First-principles data

## fcc Pt, substitutional iridium dopant
RPBE results
remark: the same calculation in PBEsol missed its lab check
principal value of the isotropic elastic dipole tensor, P (positive = expansive): -1.9 eV

## wurtzite AlN with Sc on 50% of the cation sites, (0001) film at +2% biaxial strain, one quasi-random Al24Sc24N48 cell
r²SCAN+rVV10 results
average Born effective charge of Al perpendicular to the c axis: 2.69 e
mean transverse (Born) effective charge Z*_T of Al for displacement and polarization along c: 3.04 e
average Born effective charge of Sc perpendicular to the c axis: 3.06 e
mean transverse (Born) effective charge Z*_T of Sc for displacement and polarization along c: 3.52 e
average Born effective charge of N perpendicular to the c axis: -2.87 e
mean transverse (Born) effective charge Z*_T of N for displacement and polarization along c: -3.28 e

## the gas-phase dissociative electron attachment e⁻ + GaCl2(OSiMe3) → GaCl2 + OSiMe3⁻
B2GP-PLYP-D3(BJ)//ωB97X-D3(BJ) results
remark: not checked against measurements
E_th (thermochemical, 0 K): 1.62 eV

## 180° domain wall on the (11-20) plane in wurtzite ZnO, armchair IDB, ε_11 = ε_22 = +5% (3 = polar axis)
HSE06 on r²SCAN+rVV10 geometries results
remark: not checked against measurements
domain-wall energy: 119.7 mJ/m²
domain-wall sideways-motion barrier per unit area (entire wall advancing one step): 57.9 mJ/m²

## SnO2 (P42/mnm) with Hf on 3.12% of the Sn sites (8.6×10²⁰ cm⁻³), periodic array of neutral dopants, at the undoped r2SCAN lattice, no spin-orbit coupling
HSE06 on r²SCAN geometries results
remark: not checked against measurements
CB velocity ratio (doped/undoped, corrected for zone folding, at the E_F expected for 1 e⁻ per dopant): 0.98
Bloch character of the unfolded conduction band at the filling level for one electron per dopant atom: 97 %
fraction of conduction-band weight on hafnium at the level one electron per dopant would fill to: 0.4 %
projected weight of the undoped conduction band on the atom to be replaced, at the level one electron per dopant would reach: 1.8 %

## P21/c-phase ZrO2 with 3.12% of cation sites Y, 3.12% of cation sites Ga and 1.56% of O sites vacant to compensate charge, cell and ions relaxed to zero stress, single Zr30YGaO63 SQS cell
r²SCAN+rVV10 results
Z*(Y), mean: 3.95 e
Z*(Zr), mean: 5.26 e
Z*(Ga), mean: 3.57 e
Z*(O), mean: -2.62 e

## the reaction CO* → C* + O* on Sc/Si-terminated ScSi(010) (axes c < a < b)
rev-vdW-DF2 results
remark: not checked against measurements; the program warned about an electronic state
energy of reaction with all species adsorbed separately: -0.41 eV

## isolated neutral Mg–Sc atom pair, lowest-energy state found, μ > 0 for Sc(δ+) polarity
scalar-relativistic r²SCAN results
μ(R = 2.8 Å): 1.28 D

## otherwise clean, siloxane-terminated (0001) surface of α-quartz SiO2 at an adsorbed HBr coverage of 7.0 nm⁻², A = 1.44 nm² per surface cell
HSE06//r²SCAN+rVV10 results
remark: a rebuilt layer, which a real surface needn't reach
vacuum-level shift ΔE_vac from the unmodified surface, with the slab-interior potential as reference: 0.91 eV

## amorphous Ga-Zn mixed oxide with a molar Ga-to-Zn ratio of 5:1, O atom (neighbours Ga at 1.87 Å (which has 4 O), Ga at 1.88 Å (4 O), Zn at 2.01 Å (5 O); H at 2.16 Å; 2.16 Å from the defect) at interstitial H (charge 0; as H on metal; nearest metals Zn at 1.9 Å, Ga at 1.9 Å, Ga at 2.2 Å, Ga at 2.9 Å and Zn at 2.9 Å)
HSE06 on r²SCAN geometries results
remark: a learned potential made the glass; this form is never the stable one in HSE06
isotropic component of the ¹⁷O hyperfine tensor: -21.1 MHz
smallest-magnitude ¹⁷O A-tensor principal component: -4.8 MHz
oxygen-17 principal hyperfine parameter A of intermediate magnitude: -5.1 MHz
oxygen-17 principal hyperfine parameter A of largest magnitude: -53.3 MHz

## removal of one hydrogen atom from an isolated CF3CH2I molecule to leave CF3CHI, parent molecule: 1,1,1-trifluoro-2-iodoethane
CCSD(T)//ωB97X-D3(BJ) results
remark: not checked against measurements
bond dissociation energy at 0 K: 4.26 eV

## the gas-phase dissociative ionization e⁻ + NiCl2(NH3) → NiCl2 + NH3⁺ + 2 e⁻
B2GP-PLYP-D3(BJ)//ωB97X-D3(BJ) results
remark: not checked against measurements
E_th (thermochemical, 0 K): 11.29 eV

## aqueous cleavage of the Sn-O bond of Sn(OH)3-OGa(OH)2(H2O) (a cluster model of an oxide of In, Ga, Zn or Sn, such as IGZO or ITO) by H3PO4, explicit solvation by 3 extra H2O, etchant conc. 1 M, alternate mechanism to the lowest found, via initial addition of the new ligand to the metal
r²SCAN-D4/SMD//B3LYP-D4 results
remark: this method missed its lab check; the metal has fewer neighbors than in many solids, so may react far more easily than its film; the metal may hold too few waters; ωB97M-V's barriers on metals are below measured ones; forms with a further bridge, which can be much lower, were left out
Gibbs free energy barrier at 25 °C (largest rise from the reactants or any preceding minimum): 50.7 kJ/mol

## amorphous InGaZnO4 quenched at 3 K/ps, O atom (neighbours Zn at 1.91 Å (which has 4 O), Zn at 1.93 Å (5 O), In at 2.10 Å (5 O); 3.64 Å from the defect) at an O vacancy holding one H (charge +1; as H on metal; the missing O was bonded to 2 In, 1 Ga and 1 Zn; nearest metals In at 2.1 Å, Zn at 2.2 Å, Ga at 2.2 Å, In at 2.8 Å and Ga at 3.3 Å)
HSE06 on r²SCAN geometries results
remark: such values missed their lab check; a learned potential made the glass; includes a lasting rearrangement of the glass; the sign means little, as η is near 1
oxygen-17 quadrupolar coupling C_Q: 3.86 MHz
electric field gradient asymmetry parameter: 0.95

## tetragonal (P42/nmc) HfO2 with Y on 6.25% of the cation sites and compensating vacancies on 1.56% of the O sites, clamped to the polar phase's (111) plane at 0% biaxial strain, in its own lowest orientation, one quasi-random Hf30Y2O63 cell
r²SCAN+rVV10 results
remark: the tetragonal cell is distorted, and is tetragonal only on average
average Bader charge of Y: 2.26 e
average Bader charge of Hf: 2.73 e
average Bader charge of O: -1.37 e

## Ta diffusion in bulk hcp Ru
DFT (PBEsol) results
remark: the same calculation in r2SCAN missed its lab check
energy penalty for substitutional occupancy by Ta relative to its most stable state there: 0.00 eV
excess energy of the Ta_Ru–V_Ru defect complex over the most favorable Ta state there: 2.92 eV

## in-layer H interstitial defect in free-standing ML 2H-MoS2
HSE06 hybrid DFT results
remark: depends on the cell's size; the same atoms are lower as another defect; such values missed their lab check
(0/-) defect level above the top of the valence band: 2.36 eV
(0/-) defect level below the bottom of the conduction band: -0.14 eV
(0/-1) charge transition level relative to the vacuum level: -4.01 eV

## dissociation of adsorbed Al(CH2CHCH2)I2 into adsorbed Al(CH2CHCH2)I and I on the Al/Rh-terminated RhAl(110) surface
optB88-vdW//rev-vdW-DF2 results
remark: the same calculation in rev-vdW-DF2 missed its lab check
forward barrier E_a,fwd, referenced to the adsorbed reactant: 0.02 eV
E_a,app (from the gas-phase reactant): -3.40 eV

## gas-phase dissociation Y(MeCp)3⁻ → Y(MeCp)2⁻ + MeCp
ωB97M-V//ωB97X-D3(BJ) results
remark: not checked against measurements; spin-contaminated; more diffuse functions might bind the anion more
energy of dissociation at 0 K: 4.01 eV

## Si(CH3)2(OH)* → Si(CH3)(OH)* + CH3* on Mo(110)
optB88-vdW//rev-vdW-DF2 results
remark: not checked against measurements
energy of reaction with all species adsorbed separately: -0.28 eV

## RhSi [Pnma], free-standing 0.47 nm diameter [010] nanowire, 4 atoms/cell, cell formula Rh2Si2
PBEsol + non-self-consistent spin-orbit coupling on rescaled r²SCAN geometries results
Fermi-level DOS per atom: 0.724 states/(eV atom)

## orthorhombic Pca2_1 HfO2 with Gd and Sc on 3.12% and 3.12% of the cation sites and compensating V_O on 1.56% of the O sites, σ = 0, Hf30GdScO63 SQS (one configuration), monodomain, direction 1 = longest axis, direction 3 = +P defined from the fluorite structure
HSE06 hybrid DFT results
remark: not checked against measurements
stiffness tensor element c44: 92 GPa
stiffness tensor element c55: 82 GPa
stiffness tensor element c66: 122 GPa

## amorphous In-Ga-Zn-O (In:Ga:Zn = 2:3:1), Ga atom (bonded to 4 O at 1.81 to 1.90 Å) (the higher in coupling of 2 such), quenched sample no. 2, free of defects
LAK on r²SCAN geometries results
remark: such values missed their lab check; a learned potential made the glass
quadrupole interaction constant C_Q of the ⁷¹Ga nucleus: 19.4 MHz

## (101)-oriented TiO2/ZrO2 superlattice in the rutile structure, unstressed stack of alternating 1- and 1-cation-plane slabs, Pc space group, ideal rutile coordinate system
DFT (PBEsol) results
remark: the same calculation in r2SCAN+rVV10 missed its lab check; the cell is polar, so this may be a frozen ferroelectric's response; undoped rutile TiO2 comes out much too soft
frequency of the a-polarised soft phonon: 92 cm-1
frequency of the soft mode polarized along b: 194 cm-1
polar soft-mode frequency ω_SM along c: 201 cm-1
fractional soft-mode contribution to ε_ion along a: 0.19
fraction of the b-axis ionic permittivity due to the soft mode: 0.42
ratio of the soft-mode dielectric strength to the ionic permittivity along c: 0.12

## zinc-blende BP [F-43m], Sn on P's site
r2SCAN meta-GGA results
number of unpaired electrons in the 0 charge state: 1
number of unpaired electrons in the -1 charge state: 0.0
local magnetic moment on the Sn atom in charge state 0, within its PAW sphere: 0.12 μ_B

## SiN:H (Si-rich, amorphous, H content 13 at.%, model Si52N56H16), reaction Si-H + HF → Si-F + H2 of one molecule with one Si-H bond, at one 1.48 Å bond picked as typical, with the attacked Si bonded to 1 H, 2 N and 1 Si, and the leaving H to 1 Si
PBE0-D3(BJ) on r²SCAN+rVV10 geometries results
remark: barely checked against measurements; the glass is a bond-switching model; probably about 0.2 eV too low, to judge by coupled cluster on molecules
TS energy (relative to the isolated molecule and bare glass): 1.40 eV
transition-state energy above the molecule's lowest state beside the bond: 2.09 eV

## zinc-blende GaAs, hydrogen replacing arsenic, charge state +2, off-center H, free-carrier scattering neglected
r²SCAN + T-matrix and Boltzmann transport results
remark: this method missed its lab check on dopants that give free carriers; the defect's scattering is probably a little low; rough, as an atom is too loosely held to be harmonic
threshold defect concentration (10% decrease in lattice thermal conductivity κ_lat, 300 K): 2.5e+18 cm^-3
threshold defect concentration (50% decrease in lattice thermal conductivity κ_lat, 300 K): 3.6e+19 cm^-3

## sapphire (Al2O3), pair made of nitrogen replacing oxygen and nitrogen replacing oxygen, charge +2, spin 1, about C1 symmetry, nucleus: Al with 5 O at 1.83 to 1.98 Å and 1 N at 2.12 Å, 2.9 Å from the atom with the most spin
HSE06 hybrid DFT results
²⁷Al quadrupolar coupling constant: 5.09 MHz
asymmetry parameter η: 0.49
atomic spin population (Voronoi partitioning): 0.034 electrons
s-projected spin magnetization within the atom's PAW sphere: 0.004 electrons
p contribution to the site's PAW-sphere spin magnetisation: 0.010 electrons
d contribution to the site's PAW-sphere spin magnetisation: 0.007 electrons

## gaseous BMe2(OH)⁺, doublet, cation of: hydroxydimethylborane
ωB97X-D3(BJ) results
shortest B–C bond length (central atom to ligand): 1.632 Å
longest B–C distance from the central atom to a ligand: 1.672 Å
boron–oxygen distance: 1.293 Å
bond angle ∠(C–B–C): 104 deg
C-B-O bond angle (min.): 122 deg
maximum bond angle θ(C-B-O): 133 deg

## VN [P-6m2], Cu migration by the vacancy mechanism, on V's site, paired with a vacancy of V
r2SCAN meta-GGA results
remark: a structure wasn't relaxed in its final electronic state
net Bader charge of the Cu atom in the transition state: 0.59 e
transition-state copper magnetic moment: 0.02 μ_B
V_rel (saddle point): 1.3 Å³
minimum Cu-N distance at the transition state: 1.97 Å
minimum Cu-V distance at the transition state: 2.32 Å

## formation of Al(N(CH3)2)2Cl* and RuCl(CO)3* from Al(N(CH3)2)2* and RuCl2(CO)3* on the Al termination of RuAl(100)
rev-vdW-DF2 results
remark: close to its periodic image, so may depend on the cell's size; a lower path, on which other bonds change too, may exist
Ru-Cl bond length in the transition state (breaking bond): 2.63 Å
transition-state Al–Cl distance for the bond being formed: 3.50 Å
imaginary frequency of the transition state (magnitude, rigid slab): 54 cm-1
Q_ads^TS (Bader, net): -1.77 e
ZPE correction to the forward barrier: -0.01 eV

## gas-phase dissociative ionization e⁻ + MoCp2F → MoCp2⁺ + F + 2 e⁻
PBE0-D3(BJ)//ωB97X-D3(BJ) results
remark: not checked against measurements
E_th (thermochemical, 0 K): 10.15 eV